Calculated properties

| crystal | space group | system | expt. | functional | result |
|---|---|---|---|---|---|
| orthorhombic Sb2Te3 | Cmcm | - | Sb2Te3 (R-3m): density 6.29 g/cm³ (solid at its melting point) | r²SCAN+D4 | density 6.84 g/cm³; energy above competing phases 170 meV/atom; states at Fermi level 0.52 per eV per atom |
| NbTcSi | P-62m | - | - | r2SCAN | volume 14.8 Å³/atom |
| orthorhombic ordered Cs0.2K0.8Br | Immm | - | - | r2SCAN | volume 38.8 Å³/atom |
| orthorhombic GaLiO2 | Cmc21 | without spin polarization | GaLiO2 (phase not stated): density 4187 kg/m³ (single crystal, orthorhombic 2mm) | r2SCAN | density 5.01 g/cm³; cohesive energy 4.67 eV/atom |
| Al2CoO4 spinel | - | - | density 4370 kg/m³, or 4.37 g/cm³ (291 K) | PBE | density 4.31 g/cm³; energy above competing phases 42 meV/atom; cohesive energy 5.82 eV/atom |
| tetragonal WVMnO6 | P42nm | - | - | r²SCAN+U | volume 10.8 Å³/atom |
| CuIn2Br3 | Cmcm | - | - | HSE06 | calculated band gap 2.04 eV |
| Mo3Ru | Pm-3n | - | - | r2SCAN | magnetic moment 0.00 μB/atom |